[PW91] Bi2PbSn (P3m1), (0001) biaxial strain, ε = +1.5% (remark: doubtful): Fermi-surface average of v_F = 5.404 10⁵ m/s
[GGA-PBEsol] B2NP (R3m), +0.8% biaxial strain in the (11-20) plane: E_strain = 1.882 meV atom⁻¹, mean biaxial stress (tension positive) = 4.409 GPa
[GGA-PBEsol] CaMoO6Zr (P312): atomic volume = 13.3 Å^3/atom
[LDA (VWN)] MoO4W (P-6m2): harmonic mean of the directional hole effective masses = 0.479 m_e
[MACE-MPA-0 (machine-learned potential)] Ba2LaO6Ta (R-3): atomic volume = 16.6 Å^3/atom
[GGA-PBEsol] O6Pb2TiZr (P4/mmm) (remark: without LO-TO splitting): highest-frequency Γ mode without LO–TO splitting = 794 cm^-1
[PET-OMAD-S (machine-learned potential)] Mo5W3 (C2): frequency of the lowest Γ-point optical mode (negative values denote imaginary frequencies) = 103.8 cm^-1
[LDA] MoTaW2 (P4/mmm): atomic volume = 15.7 Å^3/atom